Task: estimate the r²SCAN+rVV10 result for Ba2BrPb2SbSe2 in #139 (remark: doubtful: it includes the strain energy of another functional's geometry).
Answer: alloy formation enthalpy from the I4/mmm parent compounds Ba4SbSe2Br and Pb4SbSe2Br 20.13 meV/atom

Q: What does PET-OMAD-S (machine-learned potential) give for BaBrPb3SbSe2 in #71 (remark: doubtful: the cell and its end members may not have kept one structure)?
A: The alloy formation enthalpy from the I4/mmm parent compounds Ba4SbSe2Br and Pb4SbSe2Br is 9.725 meV/atom.